Simulation summary

r2SCAN predicts that YScIr₂Ga₄ (space group #38) has a g(E_F) of 0.58 per eV per atom. r2SCAN shifted to the HSE06 gap+SOC gives Sr₂PbS₃ (space group #71) a refractive index at 589 nm for light polarized along a of 2.67, an index of refraction along b at a wavelength of 589 nm of 3.50 and a n (E ∥ c, λ = 589 nm) of 2.65. r2SCAN+U gives Ra2VF6 (space group P21/c) a modulus of the V atomic spin moment with SO coupling of 2.23 μB and a net spin moment μ_S from a spin-orbit calculation of 3.00 μB per formula unit. r2SCAN+rVV10 gives C₁₈H₁₈O₆Zn (space group #5) a b-axis electron effective mass of 2.0 m_e and an electron mass 15° off the ab-plane normal of 17 m_e. r2SCAN+rVV10 gives Ba3CeZrS6 (space group R-3c) a Ba 5p electron count per atom (filled states) of 6.0, an occupied Ba 5p band center relative to the valence band maximum of -13.94 eV, a Ce 5d electron count per atom (filled states) of 2.0, a Ce 4f electron count per atom (filled states) of 1.2, an occupied Ce 4f band center relative to the valence band maximum of -0.64 eV and a Zr 4d electron count per atom (filled states) of 2.7. r2SCAN predicts that TaMn₄Ni₁₅ (space group #123) has a V/N of 11.4 Å³/atom. r2SCAN predicts that LaCuC (space group #12) has a magnitude of C_Q(Cu) of 29.9 MHz, a highest nuclear quadrupole resonance frequency of copper of 15.3 MHz, a main component V_zz of the EFG tensor at C of -5.20 ×10²¹ V/m² and a carbon electric field gradient (EFG) asymmetry parameter of 0.05. r2SCAN predicts that MgNiSi (space group #62) has a ρλ product along the least favorable axis of 22.6 ×10⁻¹⁶ Ω m². r2SCAN predicts that Ta₄NiAs (space group #97) has an ε_2 at 3 eV excluding the intraband (Drude) term of 17 and an ε_2 at 5 eV excluding the intraband (Drude) term of 12. r2SCAN predicts that K₂Se₂O₇ (space group #15) has a second-order elastic constant C11 of 50.0 GPa, a second-order elastic constant C12 of 13.2 GPa, a second-order elastic constant C13 of 15.7 GPa, a second-order elastic constant C22 of 51.5 GPa, a second-order elastic constant C23 of 14.5 GPa and a second-order elastic constant C33 of 51.6 GPa. r2SCAN predicts that YIn₈ (space group #139) has an unscreened Drude ħω_p of 5.62 eV, a lowest unscreened intraband plasma energy over electric-field directions of 5.23 eV, a lowest plasmon excitation energy of 11.43 eV, a plasmonic quality factor −ε_1/ε_2 at 633 nm of 1.5, a solar absorptance of an opaque sample of 15 % and a luminous transmittance T_lum for a 10 nm thin film of 13 %. HSE06 gives CaPb3Cl4F4 (space group P4mm) a computed smallest direct gap of 4.93 eV, a computed fundamental gap including spin–orbit effects of 4.41 eV and a computed direct gap E_g,dir with spin-orbit coupling included of 4.57 eV. r2SCAN+rVV10 gives BiGaAlSe₄ (space group #126) a main component V_zz of the EFG tensor at Se of -10.1 ×10²¹ V/m² and a selenium electric field gradient (EFG) asymmetry parameter of 0.87. r2SCAN predicts that Ca₃PdAg (space group #14) has a mean atoms-in-molecules (AIM) charge on Ca of 1.28 e, a mean atoms-in-molecules (AIM) charge on Pd of -2.05 e and a mean atoms-in-molecules (AIM) charge on Ag of -1.77 e. r2SCAN gives Ca₂Pt₃Ga₄Sn (space group #115) a DOS at E_F with SOC of 0.41 per eV per atom. r2SCAN gives Sc₆Rh₅In (space group #71) an ε_2 at 0.5 eV excluding the intraband (Drude) term of 150, an ε_2 at 0.75 eV excluding the intraband (Drude) term of 55, an ε_2 at 1 eV excluding the intraband (Drude) term of 26, an ε_2 at 1.25 eV excluding the intraband (Drude) term of 17, an ε_2 at 1.5 eV excluding the intraband (Drude) term of 11 and an ε_2 at 2 eV excluding the intraband (Drude) term of 7.3.